| Crystal | Case | Functional | Remark | Result |
|---|---|---|---|---|
| free-standing monolayer 1H-MoS2 with one Nb_Mo substitutional defect and one adsorbed Pb atom | at the site where it adsorbs | r²SCAN+rVV10 | this method missed its lab check | vertical distance from the sheet midplane 3.72 angstrom |
| one Cr atom on free-standing pristine monolayer 1H-MoS2, at 4% biaxial tension | at the saddle point for penetration through the sheet | r²SCAN+rVV10 | - | vertical distance from the sheet midplane 1.08 angstrom; net Bader charge of Cr 1.05 e; Hirshfeld moment on Cr 2.62 Bohr magnetons; total spin moment M_tot 2 Bohr magnetons; minimum Cr–S distance 2.20 angstrom; minimum Cr–Mo distance 2.36 angstrom |
| one H atom on free-standing monolayer h-BN with a four-atom hole (one N and its three neighbours) | where it lands | r²SCAN+rVV10 | bonds of the sheet break open | distance d from the membrane midplane 0.11 angstrom; net Bader charge of hydrogen 0.47 e; m_H within the PAW augmentation sphere 0.01 Bohr magnetons; nearest-neighbour H(guest)–N(sheet) separation 1.02 angstrom; maximum atomic displacement in the sheet 0.54 angstrom; net spin magnetic moment μ_s 1 Bohr magnetons |
| isolated C atom on free-standing pristine single-layer 1H-WS2 | at the point of landing | r²SCAN+rVV10 | - | distance d from the membrane midplane 3.25 angstrom; net Bader charge of carbon -0.23 e; m_C within the PAW augmentation sphere 0.72 Bohr magnetons; nearest-neighbour C(guest)–S(sheet) separation 1.71 angstrom; maximum atomic displacement in the sheet 0.03 angstrom; net spin magnetic moment μ_s 2 Bohr magnetons |